tetragonal Hf3Sr4O10 [I4/mmm]
functional: r2SCAN
ρ: 7.05 g/cm³
signed distance to the hull of all other phases (positive above): 30 meV per atom
cohesive energy of the solid: 6.76 eV atom⁻¹

SrBiFeTiO6 [R3], (11-20) surface
functional: r2SCAN
energy of adsorption of CO at a metal or metalloid ion site: -0.29 eV

monoclinic Al7Ag4 [C2/m]
functional: r2SCAN
formation enthalpy: -0.01 eV atom⁻¹

monoclinic Zr5Se8 [C2/m]
functional: r2SCAN
cell volume per atom: 24.4 Å3/atom